compound	symmetry	case	functional	result
orthorhombic Au2O3	Fdd2, orthorhombic	-	hybrid DFT (HSE06)	calculated smallest direct gap 2.770 eV
tetragonal Mg4Pd3In	P4/mmm, tetragonal	keeping the Mg4Ag3In lattice	DFT (LDA)	density of states within about 0.2 eV of the Fermi level 0.385 states/eV per atom